Simulation summary

α-quartz SiO2(0001), F coverage 9.7 nm⁻², following replacement of 2.8 O nm⁻² with 2 F per replaced O, reaction O(surface) + F2(g) → 2 F(surface) + 1/2 O2(g), cell area 1.44 nm² by HSE06//r²SCAN+rVV10 (remark: not checked against measurements) → mean reaction energy between zero coverage and this coverage -3.88 eV
β-Si3N4(0001) (6.0 OH nm⁻², 6.0 NH nm⁻²) covered with 0.7 nm⁻² of adsorbed HCl, reaction HCl(g) → HCl(surface, split or whole), cell area 1.50 nm² by RPBE//r²SCAN+rVV10 (remark: not checked against measurements; the starting surface has a lower form) → mean reaction energy between zero coverage and this coverage 0.00 eV
Si(111) slab with I surface coverage of 10.4 atoms per square nanometre, built from the bare (2×2) surface with adatoms and rest atoms, reaction 1/2 I2(g) → I(surface), cell area 1.53 nm² by r²SCAN+rVV10 (remark: this method missed its lab check on metals; a rebuilt layer, which a real surface needn't reach) → mean reaction energy between zero coverage and this coverage -1.28 eV, coverage-averaged reaction energy, 7.8 nm⁻² → this coverage -0.03 eV
(2×1) Ge(100) with Cl on every dimer atom, one each, after 6.3 nm⁻² of the Cl is displaced by F, reaction Cl(surface) + 1/2 F2(g) → F(surface) + 1/2 Cl2(g), cell area 1.28 nm² by RPBE//r²SCAN+rVV10 (remark: r2SCAN+rVV10 missed its lab check on metals) → mean reaction energy between zero coverage and this coverage -1.54 eV
tetragonal SrTiO3(001) with SrO termination, initially bare, after exchange of 5.0 O/nm², each for 2 Cl, reaction O(surface) + Cl2(g) → 2 Cl(surface) + 1/2 O2(g), cell area 1.21 nm² by r²SCAN+rVV10 (remark: not checked against measurements; a rebuilt layer, which a real surface needn't reach) → mean reaction energy between zero coverage and this coverage -1.96 eV
rearranged form of bare monoclinic ZrO2(001), after adsorbing 2.8 HCl per nm², reaction HCl(g) → HCl(surface, split or whole), 1.07 nm² cell by HSE06//r²SCAN+rVV10 (remark: not checked against measurements; a rebuilt layer, which a real surface needn't reach) → mean reaction energy between zero coverage and this coverage -1.76 eV, coverage-averaged reaction energy, 0.9 nm⁻² → this coverage -1.43 eV
Rh(111) surface carrying 4.0 adsorbed bromine atoms per nm², with no termination before adsorption, reaction 1/2 Br2(g) → Br(surface), cell area 0.75 nm² by RPBE//r²SCAN+rVV10 (remark: r2SCAN+rVV10 missed its lab check; r2SCAN+rVV10's magnetism here may be an artefact) → mean reaction energy between zero coverage and this coverage -1.55 eV, coverage-averaged reaction energy, 1.3 nm⁻² → this coverage -1.53 eV
initially bare 4H-SiC(11-20) after adsorption of 7.5 Cl per nm², reaction 1/2 Cl2(g) → Cl(surface), cell area 1.07 nm² by rev-vdW-DF2//r²SCAN+rVV10 (remark: r2SCAN+rVV10 missed its lab check on metals) → mean reaction energy between zero coverage and this coverage -2.08 eV, coverage-averaged reaction energy, 3.7 nm⁻² → this coverage -2.00 eV